Simulation summary

VS2H (space group R3m) by r2SCAN-L → orientationally averaged effective hole mass (harmonic average) 1.707 m_0
RbCdCl2Br (space group P4/mmm), uniaxial strain ε = +1% along [001] by DFT (LDA) → orientationally averaged effective hole mass (harmonic average) 0.545 m_0
ScSb3Se4Te2, sheet, +2% uniaxial strain in its plane, at right angles to a shortest lattice vector by DFT (r2SCAN) → orientationally averaged effective hole mass (harmonic average) 0.597 m_0, energy difference ΔE with respect to the unstrained lattice 1.933 meV atom⁻¹, 2D uniaxial stress σ (positive in tension) 1.095 N/m
AgCuS (space group Pnma) by DFT-PBEsol → orientationally averaged effective hole mass (harmonic average) 0.591 m_0
Sn3Si2GeN8 (space group Cm), at 5 GPa by DFT-PBEsol → orientationally averaged effective hole mass (harmonic average) 0.699 m_0
RhSi4O10 (space group P4/ncc) by r2SCAN+D3(BJ) → orientationally averaged effective hole mass (harmonic average) 2.866 m_0, largest local spin magnetic moment μ_spin 1.558 μB
C8H4N2Se2 (space group P21/c) by r2SCAN+D3(BJ) → orientationally averaged effective hole mass (harmonic average) 2.796 m_0
ordered Mg0.5Cd0.5Cl (space group P63/mmc) by DFT (LDA) (remark: doubtful: the gap is so narrow that the bands may be inverted) → orientationally averaged effective hole mass (harmonic average) 0.320 m_0
brookite TiO2 (space group Pbca), +1.5% uniaxial strain along [100], other dimensions held by DFT-PBEsol → orientationally averaged effective hole mass (harmonic average) 1.526 m_0, energy difference ΔE with respect to the unstrained lattice 2.162 meV atom⁻¹, uniaxial stress (tension positive) 4.510 GPa [lab value: unstrained TiO2 (anatase, I41/amd): hole mass 0.8 m_e]
Li3VO4 (space group P2/c), -2% uniaxial strain along [010] by DFT (r2SCAN) → orientationally averaged effective hole mass (harmonic average) 1.466 m_0, energy difference ΔE with respect to the unstrained lattice 2.178 meV atom⁻¹, uniaxial stress (tension positive) -3.794 GPa
Sb4N6O (space group Pnnm) by r2SCAN+D4 → orientationally averaged effective hole mass (harmonic average) 4.079 m_0
Li2Ti7Nb6O30 (space group P3), uniaxial strain ε = -3% along [1-100] by DFT-PBEsol (remark: doubtful: the cell isn't fully relaxed) → orientationally averaged effective hole mass (harmonic average) 2.772 m_0, energy difference ΔE with respect to the unstrained lattice 5.050 meV atom⁻¹, uniaxial stress (tension positive) -4.660 GPa
CaZrSe3 (space group Pnma), on the lattice of SrZrSe3 by DFT (r2SCAN) → orientationally averaged effective hole mass (harmonic average) 0.617 m_0
C7H3F2As (space group P21/m) by rVV10 (remark: doubtful) → orientationally averaged effective hole mass (harmonic average) 2.576 m_0
Bi2WO6 (space group Aea2) by DFT-PBEsol → orientationally averaged effective hole mass (harmonic average) 4.227 m_0
LiAgAlInS4 (space group I-4) by DFT (r2SCAN) → orientationally averaged effective hole mass (harmonic average) 1.577 m_0
LaAlSiO5 (space group C2/c) by DFT (r2SCAN) (remark: doubtful) → orientationally averaged effective hole mass (harmonic average) 3.134 m_0
LaTiNO2 (space group I212121), +1% (001) biaxial strain by DFT-PBEsol (remark: doubtful) → orientationally averaged effective hole mass (harmonic average) 0.939 m_0
Se (space group C2/c), at 4 GPa by rev-vdW-DF2 → orientationally averaged effective hole mass (harmonic average) 0.339 m_0 [lab value: Se (trigonal, P3121) at ambient pressure: hole mass 1.4 m_e (density-of-states)]
C4H20Cl6Ir2O6 (space group P-1) by rev-vdW-DF2 (remark: doubtful) → orientationally averaged effective hole mass (harmonic average) 7.659 m_0
InGaO3 (space group Cmc21) by rev-vdW-DF2 → orientationally averaged effective hole mass (harmonic average) 1.526 m_0
RbMgSb (space group P4/nmm) by DFT (LDA) → orientationally averaged effective hole mass (harmonic average) 0.463 m_0
Al2Te2ClBr (space group Cm) by DFT (LDA) → orientationally averaged effective hole mass (harmonic average) 0.462 m_0
ZrTi2Pt3Si3 (space group P3m1) by DFT-PBEsol → orientationally averaged effective hole mass (harmonic average) 0.674 m_0